formula & system & theory & remark & result \\
\hline
silanol-terminated SiO2(101) in the α-cristobalite structure, α_OH = 4.9 OH/nm² (single silanols only) & reaction O-H* + Mn(MeCp)(CO)3 → O-Mn(CO)3* + MeCpH (first ligand exchange), A = 1.63 nm² per surface cell & ωB97M-V//r2SCAN+rVV10 & not checked against measurements & E_ads before reaction (negative = bound) -0.78 eV; ΔE_rxn from the separated reactants to the separated products 1.66 eV; product-complex energy relative to the separated reactants (products adsorbed, not yet desorbed) 0.91 eV; energy needed to release the adsorbed product into the gas phase 0.75 eV \\
Si(100)-(2×1), with one F on each dimer atom & etch step (*O)(*Si)(*SiF)SiF + HF(g) → (*O)(*Si)SiF2 + *SiHF (HF breaking the Si-Si dimer bond; O inserted in one of its back bonds), 1.18 nm² cell & HSE06-D3(BJ)//r2SCAN+rVV10 & not checked against measurements & adsorption energy E_ads before reaction (negative = exothermic) -0.36 eV \\
Ge(100)-2×1 with the dangling bond of every dimer atom saturated by one H & etch step (*Ge)2(*GeH)Ge• + NF3(g) → (*Ge)2(*GeH)GeF + NF2(g) (the dangling bond taking F from NF3), simulation cell of 1.28 nm² & RPBE//r2SCAN+rVV10 & not checked against measurements & adsorption energy E_ads before reaction (negative = exothermic) 0.11 eV; ΔE (separated reactants → separated products) -2.07 eV; adsorbed product complex energy with respect to the isolated reactants -1.95 eV; energy required to desorb the volatile reaction product -0.12 eV \\